DFT results

Crystal & Space group & System & Method & Remark & Result \\
\hline
ordered In$_{0.5}$Ga$_{0.375}$Al$_{0.125}$Sb & #6 & - & HSE & - & calculated largest gap near E$_F$ 0.452 eV; calculated HOMO-LUMO energy gap ΔE$_{HL}$ 0.452 eV \\
Mg2PtPd3 & Cmmm & (100) surface, 6.0 Å film & v2-sregTM & - & DOS within ~0.2 eV of E$_F$ 0.654 states/eV per atom \\
Ti3VTe8 & R-3m & sheet, 1 layer & rVV10 & - & WF 5.0 eV \\
La$_3$AuS$_6$ (110) surface & #2 & 7.1 Å film & HSE & - & CBM depth below vacuum 4.2 eV \\
YInI$_6$ & - & V$_\text{I}^{0}$ in a sheet, 32-atom cell & GGA-PBEsol & - & M$_{tot}$ per cell 1 μ_B; largest single-site spin moment (m$_{max}$) 0.289 μ_B \\
LiAgCu$_4$Ga$_2$S$_8$ & #38 & - & optPBE-vdW & doubtful: it includes the strain energy of another functional's geometry & excess enthalpy over a mechanical mixture of I-42m AgCu$_2$GaS$_4$ and I-42m LiCu$_2$GaS$_4$ -3.484 meV per atom \\
Al$_2$BP$_2$As & #119 & - & HSE & - & calculated minimum direct band gap 1.632 eV; hole effective mass (harmonic mean over directions) 0.300 mₑ \\
RhPt (110) surface & #141 & 8.2 Å film & HSE & - & WF 4.7 eV \\
La$_2$Pd$_6$Al & - & (10-10)-cut slab, about 10 Å thick (on the ordered crystal's own axes), with Ce for the outermost La & GGA-PBEsol & - & net magnetization 0.1 Bohr magnetons per atom \\
HfSn$_4$SSe$_9$ & - & As$_\text{Se}$ (site 2 of 9) in a sheet, 1 in 18 & optB86b-vdW & - & calculated HOMO-LUMO energy gap ΔE$_{HL}$ 0.000 eV \\
Mn$_3$Ir$_3$Co$_3$Pb$_2$Si & #44 & - & GGA-PBEsol & - & mean Si–neighbor distance (8 nearest neighbors) 2.472 angstrom \\
Sc$_3$PTe (010) surface & #11 & 5.8 Å film & HSE & - & WF 3.2 eV \\
ordered In$_{0.6}$Ga$_{0.4}$As$_{0.2}$Sb$_{0.8}$ (010) surface & #8 & 8.9 Å film & HSE & - & valence band maximum below the vacuum level 5.0 eV \\
Mg$_4$SnS$_3$Te$_2$ & #8 & - & r²SCAN & - & calculated band gap E$_g$ 1.0 eV \\
LiRhGa$_2$ & #225 & Ir$_\text{Rh}$, 1 in 8 & mBEEF & - & DOS within ~0.4 eV of E$_F$ 0.368 states/eV per atom \\
NbTe3 & Cmcm & sheet, 1 layer & r²SCAN & - & calculated band gap E$_g$ 0.0 eV \\